First-principles data

## NdCo2Ge2 in I4/mmm, (101)-oriented surface, 7.3 Å thick
PET-OMat-S (machine-learned potential) results
remark: not the ground state
surface energy: 1.5 J/m²

## D022 TaPd3 in I4/mmm, (100)-oriented surface, 3.9 Å thick
SevenNet-0 (machine-learned potential) results
surface energy: 1.5 J/m²

## CrAu3 in Pm-3m, (111)-oriented surface, 9.3 Å thick
DFT (r2SCAN) results
remark: doubtful: it includes the strain energy of another functional's geometry
surface energy: 1.0 J/m²

## TiVO4 in Cmmm, (010)-oriented surface, 6.5 Å thick
RPBE results
remark: doubtful: it includes the strain energy of another functional's geometry
surface energy: 0.0 J/m²

## akimotoite (magnesium metasilicate) in R-3, (0001)-oriented surface, 18.3 Å thick
DFT (PBE) results
surface energy: 1.0 J/m²

## KMgAs in P6_3mc, (11-20)-oriented surface, 6.7 Å thick
DFT (PBE) results
remark: doubtful: it includes the strain energy of another functional's geometry
surface energy: 0.4 J/m²

## SiC (silicon carbide) in R-3m, (11-20)-oriented surface, 7.7 Å thick
DFT (PBEsol) results
surface energy: 2.6 J/m²
experimental value: SiC (phase not stated): mean surface energy = 2.8 J/m² (ceramic)

## LiMgN in Pnma, (001) surface, 12.5 Å film
DFT (PBEsol) results
surface energy: 1.9 J/m²

## RbAgHfTe3 in P2_1/m, (001)-oriented surface, 10.0 Å thick
PW91 results
remark: doubtful: it includes the strain energy of another functional's geometry
surface energy: 0.2 J/m²

## fcc palladium, (110)-oriented surface, 7.0 Å thick
MEAM (force field) results
surface energy: 1.7 J/m²
experimental value: Pd (fcc, Fm-3m): mean surface energy = 2.1 J/m²

## AgCuSn in I4/mmm, (001)-oriented surface, 6.4 Å thick
DFT (PBE) results
surface energy: 0.4 J/m²

## MgMnGe in P4/nmm, (001)-oriented surface, 19.3 Å thick
DFT (PBEsol) results
surface energy: 0.9 J/m²

## ZrTi2C3 in P-3m1, (10-10)-oriented surface, 8.2 Å thick
CHGNet 0.3.0 (machine-learned potential) results
surface energy: 2.8 J/m²

## Sr2N (strontium subnitride) in R-3m, (11-20)-oriented surface, 5.7 Å thick
MACE-MPA-0 (machine-learned potential) results
surface energy: 0.6 J/m²

## cubic cadmium sulfide in F-43m, (110)-oriented surface, 16.5 Å thick
Stillinger-Weber (force field) results
surface energy: 0.9 J/m²

## C54 titanium digermanide, (100)-oriented surface, 6.2 Å thick
DFT (LDA) results
remark: doubtful: it includes the strain energy of another functional's geometry
surface energy: 1.9 J/m²

## CsCl-type YRh, (110)-oriented surface, 19.1 Å thick
rev-vdW-DF2 results
remark: doubtful: it includes the strain energy of another functional's geometry
surface energy: 1.5 J/m²

## Hf2ZrMoC4 in C2/m, (010)-oriented surface, 6.5 Å thick
DFT (PBE) results
surface energy: 2.9 J/m²

## Pb3S2Se in C2/m, (100)-oriented surface, 12.9 Å thick
PW91 results
remark: doubtful: it includes the strain energy of another functional's geometry
surface energy: 0.3 J/m²

## fluorite-type Al2Cu, (110)-oriented surface, 12.2 Å thick
DFT (PBE) results
remark: doubtful: it includes the strain energy of another functional's geometry
surface energy: 1.3 J/m²

## zinc-blende ZnSe in F-43m, (110) surface, 5.9 Å film
PET-OMat-S (machine-learned potential) results
surface energy: 0.3 J/m²
experimental value: surface energy = 0.6 J/m² ((110) face, fracture energy, fracture experiments)

## ordered Sn0.5Si0.5O2 in Cmmm, (010)-oriented surface, 9.7 Å thick
DFT (PBE) results
remark: doubtful: it includes the strain energy of another functional's geometry
surface energy: 1.2 J/m²

## rock-salt TiC in Fm-3m, (001) surface, 6.5 Å film
DFT (LDA) results
remark: doubtful: it includes the strain energy of another functional's geometry
surface energy: 2.2 J/m²
experimental value: TiC (Fm-3m): mean surface energy = 1.19 J/m² (polycrystal)

## ordered Sc0.5In0.5N in R-3m, (11-20)-oriented surface, 4.9 Å thick
PET-OMat-S (machine-learned potential) results
surface energy: 2.0 J/m²

## B1 zirconium carbide, (001)-oriented surface, 9.4 Å thick
WC results
remark: doubtful: it includes the strain energy of another functional's geometry
surface energy: 1.9 J/m²
experimental value: ZrC (Fm-3m): mean surface energy = 0.9 J/m²

## D023 titanium trialuminide in I4/mmm, (100)-oriented surface, 3.9 Å thick
PET-OMat-S (machine-learned potential) results
surface energy: 1.6 J/m²

## NiAl3 in C2/m, (010) surface, 8.3 Å film
PET-OMat-S (machine-learned potential) results
surface energy: 1.1 J/m²

## 2H-aluminum nitride, (10-10)-oriented surface, 8.1 Å thick
SevenNet-l3i5+D3(BJ) (machine-learned potential) results
surface energy: 2.6 J/m²

## Ti3CN2 in P-3m1, (10-10) surface, 7.8 Å film
PET-OMat-S (machine-learned potential) results
surface energy: 3.0 J/m²

## hexagonal tungsten disilicide, (0001)-oriented surface, 11.0 Å thick
PET-MAD-S 1.6+D3(BJ) (machine-learned potential) results
surface energy: 2.3 J/m²

## Ta2O5 (tantalum pentoxide) in Cmmm, (010)-oriented surface, 19.7 Å thick
LAK results
remark: doubtful: it includes the strain energy of another functional's geometry
surface energy: 0.8 J/m²

## GaAl2Bi3 in Imm2, (010)-oriented surface, 20.2 Å thick
DFT (r2SCAN) results
surface energy: 0.5 J/m²